Relaxed structures from a DFT study of the reaction O-H* + ZnMe2 → O-ZnMe* + CH4 (first ligand exchange) on hydroxylated monoclinic HfO2(-111), with 2.3 terminal OH and 2.3 bridging OH per nm²

They can include metastable forms, forms that only their symmetry keeps from distorting, and reference structures, such as a clean host or a free molecule. Many lattices were held, and may come from another functional. Learned potentials proposed many of the starting structures, and made any amorphous part.

A slab (1 C, 14 H, 36 Hf, 78 O and 1 Zn atoms), relaxed in r2SCAN+rVV10 with the first 45 atoms held:
130
Lattice="11.8704 0 0 -4.9449 11.0328 0 0 0 27.5" pbc="T T F"
H 5.751 0.775 6.004
H 0.148 4.439 6
H 6.411 8.122 6.001
O 6.536 0.742 6.556
O 0.933 4.409 6.553
O 7.196 8.091 6.554
H 7.313 2.317 6.789
H 1.708 5.995 6.787
H -3.897 9.674 6.787
O 7.827 3.063 7.194
O 2.221 6.74 7.193
O -3.384 10.418 7.194
O 10.59 0.437 7.717
O 4.985 4.115 7.717
O -0.62 7.793 7.717
O 4.18 0.523 7.891
O -1.425 4.201 7.891
O 4.84 7.878 7.891
O 1.743 1.992 8.309
Hf 9.5 2.307 8.263
O 8.008 5.67 8.308
Hf 3.895 5.984 8.263
O 2.403 9.348 8.307
Hf -1.71 9.662 8.263
Hf 6.26 0.164 8.485
O 8.253 0.694 8.528
Hf 3.756 2.563 8.468
Hf 0.655 3.841 8.484
O 2.648 4.372 8.528
Hf -1.849 6.241 8.467
Hf 6.92 7.519 8.484
O -2.957 8.05 8.527
Hf 4.416 9.918 8.467
Hf 0.508 0.409 8.787
Hf 6.774 4.087 8.787
Hf 1.168 7.764 8.787
O 5.817 2.115 9.188
O 0.213 5.793 9.187
O 6.478 9.47 9.187
O -0.555 2.245 9.378
O 5.71 5.923 9.378
O 0.105 9.6 9.378
O 8.502 3.201 9.728
O 2.897 6.879 9.728
O -2.708 10.556 9.728
O 3.708 2.783 10.428
O -1.909 6.453 10.435
O 4.373 10.139 10.442
O 6.621 0.141 10.797
O 1.004 3.842 10.77
O 7.286 7.528 10.794
O 0.2 0.291 10.946
O 6.472 3.977 10.938
O 0.865 7.66 10.946
Hf 5.498 1.972 11.286
Hf -0.111 5.658 11.281
Hf 6.155 9.338 11.293
Hf -0.274 2.287 11.53
Hf 6.002 5.967 11.531
O 4.222 0.413 11.559
O -1.392 4.088 11.593
O 4.88 7.772 11.559
Hf 0.377 9.64 11.594
O 9.626 1.667 11.715
O 4.038 5.37 11.704
O -1.6 9.037 11.689
Hf -2.691 10.868 11.736
Hf 8.505 3.49 11.763
Hf 2.907 7.184 11.762
Hf 8.352 0.102 12.001
Hf 2.758 3.812 11.962
Hf -2.852 7.466 12.005
O 1.761 1.828 12.31
O 8.025 5.468 12.351
O 2.421 9.152 12.375
O 7.224 1.944 12.516
O 1.634 5.636 12.495
O -3.971 9.318 12.569
O 4.547 2.983 12.827
O -1.076 6.646 12.83
O 5.19 10.263 12.885
O -0.276 2.585 13.55
O 6.039 6.368 13.547
O 0.371 9.928 13.619
O -2.346 10.952 13.832
O 8.762 3.524 13.938
O 3.228 7.204 13.931
O 2.451 3.69 14.054
O -3.217 7.323 14.112
O 3.085 11.025 14.098
Hf 1.473 1.726 14.452
Hf 7.742 5.415 14.522
Hf 2.096 9.054 14.521
O 0.027 5.037 14.744
Hf -3.512 9.39 14.742
O 0.237 0.153 14.828
O 5.555 1.381 14.813
Hf 7.562 1.909 14.812
Hf 4.47 3.172 14.786
Hf 2.012 5.616 14.807
Hf -1.092 6.832 14.787
Hf 5.167 10.594 14.832
Hf -1.265 3.463 15.03
Hf 5.074 7.213 15.049
O 0.924 7.425 15.011
O 6.485 3.777 15.058
O 6.404 8.828 15.119
O -1.494 8.794 15.152
Hf -0.717 10.809 15.191
O 9.667 1.565 15.408
O 4.112 5.268 15.43
O 3.94 9.035 15.544
O 3.224 1.736 15.563
O -2.332 5.307 15.574
O 0.414 2.69 16.084
O 6.605 6.263 16.09
O 1.051 10.052 16.135
O -2.59 10.404 16.437
H 0.941 3.441 16.477
H 1.565 10.794 16.543
O 1.748 4.955 16.716
O 7.331 1.36 16.755
H 1.925 0.126 16.856
Zn 5.782 4.813 16.953
H 8.143 1.308 17.268
H 2.534 4.876 17.264
H 4.424 2.813 17.751
C 5.051 3.576 18.23
H 5.851 3.045 18.748
H 4.431 4.09 18.971

A slab (1 C, 14 H, 36 Hf, 78 O and 1 Zn atoms), relaxed in r2SCAN+rVV10 with the first 45 atoms held:
130
Lattice="11.8704 0 0 -4.9449 11.0328 0 0 0 27.5" pbc="T T F"
H 5.751 0.775 6.004
H 0.148 4.439 6
H 6.411 8.122 6.001
O 6.536 0.742 6.556
O 0.933 4.409 6.553
O 7.196 8.091 6.554
H 7.313 2.317 6.789
H 1.708 5.995 6.787
H -3.897 9.674 6.787
O 7.827 3.063 7.194
O 2.221 6.74 7.193
O -3.384 10.418 7.194
O 10.59 0.437 7.717
O 4.985 4.115 7.717
O -0.62 7.793 7.717
O 4.18 0.523 7.891
O -1.425 4.201 7.891
O 4.84 7.878 7.891
O 1.743 1.992 8.309
Hf 9.5 2.307 8.263
O 8.008 5.67 8.308
Hf 3.895 5.984 8.263
O 2.403 9.348 8.307
Hf -1.71 9.662 8.263
Hf 6.26 0.164 8.485
O 8.253 0.694 8.528
Hf 3.756 2.563 8.468
Hf 0.655 3.841 8.484
O 2.648 4.372 8.528
Hf -1.849 6.241 8.467
Hf 6.92 7.519 8.484
O -2.957 8.05 8.527
Hf 4.416 9.918 8.467
Hf 0.508 0.409 8.787
Hf 6.774 4.087 8.787
Hf 1.168 7.764 8.787
O 5.817 2.115 9.188
O 0.213 5.793 9.187
O 6.478 9.47 9.187
O -0.555 2.245 9.378
O 5.71 5.923 9.378
O 0.105 9.6 9.378
O 8.502 3.201 9.728
O 2.897 6.879 9.728
O -2.708 10.556 9.728
O 3.709 2.782 10.426
O -1.907 6.456 10.434
O 4.373 10.145 10.444
O 6.624 0.14 10.8
O 1.004 3.841 10.769
O 7.286 7.531 10.793
O 0.199 0.292 10.947
O 6.472 3.977 10.938
O 0.867 7.661 10.946
Hf 5.503 1.969 11.283
Hf -0.112 5.658 11.281
Hf 6.153 9.34 11.294
Hf -0.275 2.289 11.531
Hf 6.004 5.969 11.53
O 4.224 0.412 11.556
O -1.394 4.088 11.585
O 4.879 7.772 11.554
Hf 0.378 9.64 11.595
O 9.626 1.668 11.723
O 4.04 5.367 11.707
O -1.598 9.038 11.691
Hf -2.69 10.869 11.735
Hf 8.504 3.49 11.764
Hf 2.908 7.18 11.761
Hf 8.352 0.105 12.011
Hf 2.757 3.81 11.958
Hf -2.851 7.468 12.003
O 1.763 1.828 12.308
O 8.025 5.472 12.346
O 2.424 9.149 12.376
O 7.223 1.946 12.519
O 1.634 5.636 12.493
O -3.97 9.321 12.569
O 4.545 2.97 12.822
O -1.075 6.645 12.829
O 5.184 10.258 12.889
O -0.262 2.607 13.547
O 6.042 6.377 13.545
O 0.377 9.932 13.623
O -2.337 10.954 13.83
O 8.766 3.539 13.939
O 3.233 7.198 13.93
O 2.457 3.694 14.051
O -3.213 7.327 14.108
O 3.072 11.02 14.116
Hf 1.473 1.728 14.451
Hf 7.749 5.421 14.518
Hf 2.108 9.045 14.512
O 0.032 5.039 14.749
Hf -3.508 9.391 14.742
O 0.243 0.151 14.815
Hf 7.589 1.922 14.828
Hf 4.473 3.172 14.774
Hf 2.013 5.615 14.809
Hf -1.089 6.834 14.786
Hf 5.17 10.592 14.837
O 5.562 1.384 14.855
Hf -1.263 3.463 15.036
O 6.478 3.789 15.03
O 0.928 7.425 15.008
Hf 5.081 7.215 15.053
O 6.412 8.827 15.129
O -1.489 8.796 15.157
Hf -0.717 10.813 15.185
O 9.689 1.553 15.34
O 4.119 5.265 15.444
O 3.942 9.025 15.544
O 3.224 1.74 15.562
O -2.327 5.313 15.572
O 0.417 2.687 16.083
O 6.612 6.264 16.091
O 1.059 10.034 16.146
O -2.586 10.409 16.436
H 0.942 3.436 16.481
H 1.606 10.713 16.584
O 1.749 4.957 16.719
O 7.474 1.626 16.809
H 1.925 0.131 16.853
Zn 5.788 4.803 16.929
H 6.679 1.877 17.29
H 2.538 4.884 17.264
H 4.537 2.732 17.79
C 5.091 3.569 18.237
H 5.885 3.154 18.864
H 4.389 4.081 18.904

A slab (1 C, 14 H, 36 Hf, 78 O and 1 Zn atoms), relaxed in r2SCAN+rVV10 with the first 45 atoms held:
130
Lattice="11.8704 0 0 -4.9449 11.0328 0 0 0 27.5" pbc="T T F"
H 5.751 0.775 6.004
H 0.148 4.439 6
H 6.411 8.122 6.001
O 6.536 0.742 6.556
O 0.933 4.409 6.553
O 7.196 8.091 6.554
H 7.313 2.317 6.789
H 1.708 5.995 6.787
H -3.897 9.674 6.787
O 7.827 3.063 7.194
O 2.221 6.74 7.193
O -3.384 10.418 7.194
O 10.59 0.437 7.717
O 4.985 4.115 7.717
O -0.62 7.793 7.717
O 4.18 0.523 7.891
O -1.425 4.201 7.891
O 4.84 7.878 7.891
O 1.743 1.992 8.309
Hf 9.5 2.307 8.263
O 8.008 5.67 8.308
Hf 3.895 5.984 8.263
O 2.403 9.348 8.307
Hf -1.71 9.662 8.263
Hf 6.26 0.164 8.485
O 8.253 0.694 8.528
Hf 3.756 2.563 8.468
Hf 0.655 3.841 8.484
O 2.648 4.372 8.528
Hf -1.849 6.241 8.467
Hf 6.92 7.519 8.484
O -2.957 8.05 8.527
Hf 4.416 9.918 8.467
Hf 0.508 0.409 8.787
Hf 6.774 4.087 8.787
Hf 1.168 7.764 8.787
O 5.817 2.116 9.188
O 0.213 5.793 9.187
O 6.478 9.47 9.187
O -0.556 2.245 9.378
O 5.71 5.923 9.378
O 0.104 9.6 9.378
O 8.502 3.201 9.728
O 2.897 6.879 9.728
O -2.708 10.556 9.728
O 3.698 2.763 10.435
O -1.905 6.445 10.435
O 4.362 10.127 10.435
O 6.611 0.149 10.785
O 1.005 3.829 10.783
O 7.274 7.512 10.781
O 0.206 0.297 10.938
O 6.47 3.975 10.937
O 0.867 7.653 10.938
Hf 5.491 1.979 11.294
Hf -0.114 5.657 11.294
Hf 6.15 9.335 11.292
Hf -0.271 2.279 11.544
Hf 5.998 5.958 11.535
Hf 0.391 9.631 11.543
O 4.225 0.412 11.619
O -1.382 4.092 11.614
O 4.884 7.769 11.601
O 9.624 1.684 11.683
O 4.02 5.361 11.678
O -1.59 9.039 11.677
Hf -2.699 10.853 11.749
Hf 8.51 3.501 11.757
Hf 2.909 7.173 11.756
Hf 8.36 0.116 11.987
Hf 2.753 3.796 11.983
Hf -2.852 7.468 11.986
O 8.027 5.48 12.349
O 1.763 1.797 12.35
O 2.431 9.152 12.352
O 7.238 1.95 12.503
O 1.63 5.627 12.505
O -3.977 9.306 12.514
O 4.542 3.006 12.838
O -1.059 6.686 12.843
O 5.208 10.353 12.848
O -0.284 2.54 13.576
O 5.986 6.239 13.559
O 0.382 9.877 13.573
O 8.799 3.537 13.926
O 3.197 7.206 13.924
O -2.413 10.884 13.913
O 2.416 3.655 14.077
O -3.177 7.347 14.087
O 3.085 11.009 14.083
Hf 1.463 1.693 14.507
Hf 7.701 5.378 14.526
Hf 2.136 9.033 14.51
O 5.59 1.388 14.723
O -0.026 5.076 14.735
Hf 7.587 1.93 14.79
Hf 4.485 3.208 14.803
Hf 1.983 5.609 14.792
Hf -1.115 6.892 14.808
O 6.271 8.766 14.784
Hf -3.619 9.3 14.771
Hf 5.149 10.569 14.814
O 0.241 0.103 14.995
Hf -1.269 3.474 15.035
O 6.495 3.755 14.976
O 0.898 7.45 15.004
Hf -0.595 10.826 15.025
Hf 5.034 7.133 15.056
O 9.657 1.571 15.399
O 4.039 5.235 15.389
O -1.557 8.934 15.402
O 3.26 1.658 15.567
O -2.361 5.363 15.597
O 3.928 9.018 15.576
O 6.653 6.351 16.05
O 0.413 2.721 16.091
O 1.076 10.073 16.091
H 0.927 3.48 16.488
H 1.591 10.828 16.489
O 7.291 1.343 16.719
O 1.684 5.01 16.717
O -3.82 8.836 16.809
H 8.077 1.305 17.271
H 2.471 4.961 17.267
H -3.007 9.061 17.278
Zn 7.679 6.95 17.519
H -2.356 6.529 19.197
C 8.422 6.478 19.231
H 8.144 5.463 19.524
H 8.082 7.164 20.011

A slab (1 C, 14 H, 36 Hf, 78 O and 1 Zn atoms), relaxed in r2SCAN+rVV10 with the first 45 atoms held:
130
Lattice="11.8704 0 0 -4.9449 11.0328 0 0 0 27.5" pbc="T T F"
H 5.751 0.775 6.004
H 0.148 4.439 6
H 6.411 8.122 6.001
O 6.536 0.742 6.556
O 0.933 4.409 6.553
O 7.196 8.091 6.554
H 7.313 2.317 6.789
H 1.708 5.995 6.787
H -3.897 9.674 6.787
O 7.827 3.063 7.194
O 2.221 6.74 7.193
O -3.384 10.418 7.194
O 10.59 0.437 7.717
O 4.985 4.115 7.717
O -0.62 7.793 7.717
O 4.18 0.523 7.891
O -1.425 4.201 7.891
O 4.84 7.878 7.891
O 1.743 1.992 8.309
Hf 9.5 2.307 8.263
O 8.008 5.67 8.308
Hf 3.895 5.984 8.263
O 2.403 9.348 8.307
Hf -1.71 9.662 8.263
Hf 6.26 0.164 8.485
O 8.253 0.694 8.528
Hf 3.756 2.563 8.468
Hf 0.655 3.841 8.484
O 2.648 4.372 8.528
Hf -1.849 6.241 8.467
Hf 6.92 7.519 8.484
O -2.957 8.05 8.527
Hf 4.416 9.918 8.467
Hf 0.508 0.409 8.787
Hf 6.774 4.087 8.787
Hf 1.168 7.764 8.787
O 5.817 2.116 9.188
O 0.213 5.793 9.187
O 6.478 9.47 9.187
O -0.556 2.245 9.378
O 5.71 5.923 9.378
O 0.104 9.6 9.378
O 8.502 3.201 9.728
O 2.897 6.879 9.728
O -2.708 10.556 9.728
O 3.717 2.793 10.429
O -1.9 6.465 10.427
O 4.373 10.153 10.445
O 6.628 0.159 10.812
O 1.01 3.838 10.775
O 7.286 7.541 10.783
O 0.193 0.291 10.945
O 6.466 3.971 10.947
O 0.869 7.668 10.948
Hf 5.496 1.977 11.292
Hf -0.104 5.661 11.276
Hf 6.153 9.339 11.291
O 4.217 0.409 11.524
Hf -0.282 2.29 11.538
Hf 6.003 5.977 11.533
O 4.872 7.769 11.511
O -1.391 4.091 11.557
Hf 0.378 9.653 11.598
O 9.617 1.668 11.719
Hf 8.511 3.506 11.75
O -1.59 9.046 11.704
Hf -2.695 10.872 11.736
O 4.053 5.355 11.75
Hf 2.915 7.186 11.762
Hf 8.357 0.101 12.018
Hf 2.758 3.796 11.968
Hf -2.85 7.479 11.988
O 1.743 1.823 12.307
O 8.028 5.489 12.31
O 2.415 9.158 12.372
O 1.642 5.638 12.49
O 7.227 1.954 12.559
O -3.975 9.327 12.566
O -1.075 6.643 12.812
O 4.493 2.868 12.858
O 5.175 10.236 12.899
O 6.081 6.483 13.528
O -0.298 2.587 13.564
O 0.403 10.024 13.634
O -2.337 10.955 13.831
O 8.843 3.561 13.883
O 3.253 7.238 13.917
O 8.019 0.007 14.131
O 2.425 3.681 14.051
O -3.193 7.349 14.085
Hf 1.465 1.728 14.444
Hf 7.777 5.445 14.479
Hf 2.134 9.053 14.505
Hf 7.609 2.013 14.742
O 6.432 3.841 14.657
O 0.028 5.034 14.74
Hf -3.507 9.392 14.747
O 0.236 0.147 14.822
Hf 4.46 3.222 14.81
Hf 2.019 5.625 14.771
Hf -1.076 6.852 14.765
Hf 5.173 10.571 14.849
O 0.934 7.433 14.946
Hf -1.271 3.487 15.061
Hf 5.1 7.157 15.085
O 5.672 1.442 15.156
O -1.482 8.816 15.152
O 6.426 8.813 15.195
Hf -0.712 10.834 15.2
O 4.081 5.269 15.335
O 9.635 1.516 15.411
O 3.229 1.717 15.525
O -2.304 5.353 15.55
O 3.94 9.02 15.574
O 0.416 2.69 16.096
O 6.64 6.138 16.068
O 1.012 9.925 16.165
O -2.577 10.414 16.446
H 0.946 3.448 16.472
O 7.844 3.085 16.593
O 1.758 4.984 16.695
H 1.496 10.398 16.848
H 1.932 0.14 16.853
Zn 6.272 4.418 16.882
H 2.559 4.899 17.221
H 8.366 2.705 17.306
H 4.101 3.011 17.459
C 4.877 3.593 17.975
H 4.357 4.367 18.55
H 5.34 2.899 18.683
